Simulation summary

Zn on the Li site (Zn_Li) in cubic lithium lanthanum niobium oxide (Li3LaNb4O12) (space group Im-3, no. 204) (substitution level 1/6) was studied in PBEsol+DMFT, where its largest lasting moment of a d shell in the paramagnet equals 0.131 μB and its largest instantaneous moment of a d shell equals 1.431 μB.
Within HSE, monoclinic beryllium zinc cadmium telluride (BeZnCd4Te6) (space group Cm, no. 8) is found to have a hole mass (harmonic mean over directions) of 0.291 m_e and an energy of mixing from BeCd2Te3 and ZnCd2Te3 in the Cmc21 structure of 2.692 meV/atom.
Within GGA-PBEsol, the (110) surface of AgCd (space group Pm-3m) (11.7 Å film) is found to have a surface energy of 0.90 J/m².
Within HSE, Ca on the Nb site (Ca_Nb) (3-fold site) in trigonal barium niobium oxide (Ba5Nb4O15) (space group P-3m1, no. 164) (substitution level 1/4) is found to have a theoretical widest gap near the Fermi level of 2.215 eV, a theoretical gap between filled and empty levels of 2.215 eV, a net spin moment of the cell of 3 μB and a largest spin moment on one atom of 0.970 μB. Experimentally, undoped Ba5Nb4O15 (layered perovskite, P-3m1) has a band gap of 3.85 eV.
A neutral Se-site vacancy (V_Se) (site 1 of 3) in orthorhombic Ga4TeSe3 (space group Pmn21, no. 31) (relative to the pure elements, supercell of 32 atoms) was studied in PBEsol+D3(BJ) (remark: doubtful: it includes the strain energy of another functional's geometry), where its formation energy equals 3.19 eV.
As substituting for Si in Ca3Pt4Si2 (space group C2/m) (1 in 6) was studied in r²SCAN, where its density of states within about 0.4 eV of the Fermi level equals 0.434 states/eV per atom.
The (010) surface of VNiGe (space group Pnma) (3.6 Å film) was studied in HSEsol, where its density of states within about 0.2 eV of the Fermi level equals 0.340 states/eV per atom.
P on the Se site (P_Se) (next to 3 Mo) in orthorhombic TiMo3Se6Te2 (space group Imm2, no. 44) (substitution level 1/12) was studied in r2SCAN+D3(BJ), where its density of states within about 0.4 eV of the Fermi level equals 0.450 states/eV per atom.
Within GGA-PBEsol, the trigonal Mn-Ni-Ga compound MnNi3Ga2(10-10) surface (space group P-3m1, no. 164) (thickness t = 10.5 Å) is found to have a work function of 4.77 eV.
Within r²SCAN, orthorhombic NiSiSe (space group Pca21, no. 29) is found to have a lattice constant a of 5.680 Å, a lattice constant b of 5.755 Å, a lattice constant c of 5.645 Å, a density of 5.966 g/cm³, a mean distance to the nearest neighbour of 2.327 Å and a shortest distance between two atoms of 2.304 Å.
Within r²SCAN, Sr4NiO6 (space group R-3c) is found to have a lattice constant a of 9.573 Å and a lattice constant c of 11.83 Å.
Within HSE06+D3(BJ), monoclinic W3SnS4Se4 (space group Pm, no. 6) is found to have a density of states within about 0.4 eV of the Fermi level of 0.148 states/eV per atom.